| compound | case | functional | shortest Ar-Mo distance from the solute [Å] | Bader charge of the Ar solute [e] | Voronoi volume of the Ar solute [Å³] |
|---|---|---|---|---|---|
| argon at the Σ11 (332)[1-10] symmetric tilt boundary of body-centered cubic Mo | site of lowest segregation energy, one solute atom per 0.93 nm² | DFT (r2SCAN) | 2.57 | -0.23 | 19.0 |